Task: estimate the DFT-PBE result for W2CrCo3Ga2 intermetallic (Pn-3m).
Answer: lattice constant a 5.906 Å

Q: What does rVV10 give for Cr2AsBr (P3m1) (at 4 GPa)?
A: The lattice constant a is 3.623 Å, the lattice constant c is 6.825 Å, the density is 5.539 g/cm³, the mean distance to the nearest neighbour is 2.461 Å and the mean distance from the Cr site to its 7 nearest neighbours is 2.478 Å.

Task: estimate the DFT-PBE result for Cs2Se (cesium selenide) (P6_3/mmc) (at 0.5 GPa).
Answer: lattice constant a 6.022 Å, lattice constant c 8.018 Å, density 4.547 g/cm³, mean distance to the nearest neighbour 3.654 Å, shortest distance from Se to its first shell of neighbours 3.477 Å and longest distance from Se to its first shell of neighbours 3.477 Å
When Cs2Se (phase not stated) at ambient pressure is measured, the density is 4.39 g/cm³ (pycnometric).

Q: What does PBE+U give for Eu4IrCd intermetallic (F-43m)?
A: The lattice constant a is 14.64 Å.

Task: estimate the DFT-PBEsol result for ordered ScGa0.5Al0.5O3 (R3) (-3% biaxial strain in the (0001) plane).
Answer: lattice constant a 4.950 Å, lattice constant c 14.09 Å, density 4.708 g/cm³, mean distance to the nearest neighbour 1.916 Å, shortest distance from Al to its first shell of neighbours 1.869 Å and longest distance from Al to its first shell of neighbours 1.948 Å

Task: estimate the DFT-r2SCAN result for Pb3Zn2SeTe4 (C2/m) (+0.8% uniaxial strain along [100]).
Answer: lattice constant a 16.98 Å, lattice constant b 4.438 Å, lattice constant c 11.18 Å, density 6.867 g/cm³, mean distance to the nearest neighbour 2.732 Å and shortest distance from Zn to its first shell of neighbours 2.568 Å

Task: estimate the DFT-PBEsol result for Mg2AsI (R3m).
Answer: lattice constant a 4.420 Å, lattice constant c 22.14 Å, density 3.331 g/cm³, mean distance to the nearest neighbour 2.609 Å, shortest distance from I to its first shell of neighbours 2.942 Å and longest distance from I to its first shell of neighbours 3.305 Å

Task: estimate the DFT-PBEsol result for the tantalum niobium oxide TaNbO5 (P2/m) (-1.5% biaxial strain in the (010) plane).
Answer: lattice constant a 6.101 Å, lattice constant b 3.801 Å, lattice constant c 7.220 Å, density 7.019 g/cm³, mean distance to the nearest neighbour 1.939 Å and shortest distance from Ta to its first shell of neighbours 1.917 Å

Q: What does PBE+U give for the europium ruthenium antimonide EuRu4Sb12 (Im-3)?
A: The lattice constant a is 9.401 Å.
As measured, it has a = 9.282 Å (filled skutterudite).

Q: What does DFT-PBE give for TaW3Si8 (Pmmm) (+3% biaxial strain in the (001) plane)?
A: The lattice constant a is 3.337 Å, the lattice constant b is 6.684 Å, the lattice constant c is 7.871 Å, the density is 9.053 g/cm³, the mean distance to the nearest neighbour is 2.611 Å and the shortest distance from W to its first shell of neighbours is 2.627 Å.

Task: estimate the DFT-PBE result for the gallium aluminum oxide GaAlO3 (R3).
Answer: lattice constant a 4.995 Å, lattice constant c 13.64 Å, density 4.889 g/cm³, mean distance to the nearest neighbour 1.898 Å, shortest distance from O to its first shell of neighbours 1.865 Å and longest distance from O to its first shell of neighbours 2.214 Å

Q: What does DFT-PBEsol give for ordered Sn0.5Ge1.5SiN4 (Pm) (+1.6% biaxial strain in the (001) plane)?
A: The lattice constant a is 8.071 Å, the lattice constant b is 3.126 Å, the lattice constant c is 8.039 Å, the density is 4.771 g/cm³, the mean distance to the nearest neighbour is 1.806 Å and the shortest distance from Si to its first shell of neighbours is 1.743 Å.